OFR2 predicts that a neutral Ir vacancy (next to 10 Ir and 2 V) in VIr7 (Fm-3m) (32-atom cell) has an average DOS within approximately ±0.4 eV of the Fermi level of 0.874 states/eV per atom.
PET-OMat-S (machine-learned potential) gives CuRhSe4 (#10) a min. optical phonon freq. at Γ (imag. as negative) of 63.99 cm-1.